DFT results

Formula  Symmetry  System  lab value  Theory  Remark  Hole mass (harmonic mean over directions) [m_e]
cubic BaZrO3  Pm-3m  -  -  AM05  doubtful  1.191
Hf2TiO6  I4/mmm  at 4 GPa  -  r2SCAN meta-GGA  doubtful  0.646
Sr3GeSe  P3m1, trigonal  -  -  GLLB-SC  doubtful  0.659
zinc blende gallium mononitride  F-43m, cubic  ε_biax = +1% in the (110) plane  unstrained GaN (wurtzite, P63mc): hole mass 0.8 m_e (approximate)  GGA-PBE  -  0.351